{"formula": "orthorhombic strontium zirconium trioxide", "sg": "Pnma, #62", "case": "(1 0 0)-oriented surface, 8.7 Å film", "xc": "DFT-PBEsol", "surface energy [J/m²]": 1.26}
{"formula": "orthorhombic ThPt2Si2", "sg": "Immm, #71", "case": "neutral antisite silicon on the platinum sublattice, under -1.2% of biaxial strain in the (100) plane, 25-atom cell", "xc": "DFT-PBEsol", "density of states within about 0.4 eV of the Fermi level [states/eV per atom]": 0.428}
{"formula": "hexagonal RbSrAu10", "sg": "P6/mmm, #191", "xc": "SCAN", "remark": "doubtful", "density of states within about 0.4 eV of the Fermi level [states/eV per atom]": 0.317}
{"formula": "ferroelectric LiTaO3", "sg": "R3c", "case": "(11-20) surface, 10.3 Å film", "experiment": "bulk LiTaO3 (R3c): smallest direct gap 4.9 eV (298 K)", "xc": "PW91", "calculated smallest direct gap [eV]": 3.327}
{"formula": "monoclinic ZnSiO3 (zinc metasilicate)", "sg": "C2/m, #12", "case": "(1 0 0)-oriented surface, 19.9 Å film", "xc": "DFT-PBE", "electron affinity [eV]": 4.97}
{"formula": "LaCuOS", "sg": "P4/nmm", "case": "(100) surface, 3.9 Å film", "xc": "DFT (LDA)", "remark": "doubtful: it includes the strain energy of another functional's geometry", "surface energy [J/m²]": 0.94}
{"formula": "orthorhombic Cs2Se3", "sg": "Cmc21, #36", "xc": "PW91", "hole mass (harmonic mean over directions) [m_e]": 2.515}
{"formula": "Sn2SiGe3", "sg": "P3m1", "case": "Al substituting for Sn (next to 3 Ge and 1 Si), 1 in 8", "xc": "DFT-PBEsol", "substitution energy [eV]": 0.05}
{"formula": "rhombohedral CdSiP2 (cadmium silicon diphosphide)", "sg": "R3m, #160", "case": "(11-20)-oriented surface, 3.9 Å film", "xc": "DFT-PBEsol", "electron affinity [eV]": 4.35}
{"formula": "tetragonal Mg2CdZnO4", "sg": "P4/mmm, #123", "case": "neutral oxygen vacancy (next to 2 Cd and 4 Mg), 32-atom cell, from the pure elements", "xc": "DFT (r2SCAN)", "defect formation energy [eV]": 4.48}
{"formula": "monoclinic Ba2YInTe5", "sg": "P21, #4", "case": "antimony substitutional on tellurium (next to 2 Y), 1 in 20", "xc": "DFT (r2SCAN)", "net spin moment of the cell [μB]": 1, "largest spin moment on one atom [μB]": 0.355}
{"formula": "monoclinic InAlN2", "sg": "Cm, #8", "case": "carbon substitutional on nitrogen (site 4 of 6), 1 in 18", "xc": "revPBE+D3(BJ)", "net spin moment of the cell [μB]": 1, "largest spin moment on one atom [μB]": 0.560}
{"formula": "trigonal Cd2SeTe", "sg": "P3m1, #156", "case": "(11-20)-oriented surface, 8.9 Å film", "xc": "HSE06@PBE", "electron affinity [eV]": 3.77}
{"formula": "α-copper indium selenide", "case": "(1 1 0)-oriented surface, 10.2 Å film", "xc": "DFT-PBEsol", "mean distance to the nearest neighbour [Å]": 2.411, "distance between the film's outermost nuclei [Å]": 8.683, "shortest distance between two atoms [Å]": 2.304}
{"formula": "M'-yttrium orthotantalate", "case": "(0 1 0)-oriented surface, 11.1 Å film", "xc": "DFT (LDA)", "electron affinity [eV]": 3.67}
{"formula": "monoclinic MgV2O6 (magnesium metavanadate)", "sg": "C2/m, #12", "xc": "PBE0", "calculated band gap [eV]": 4.81}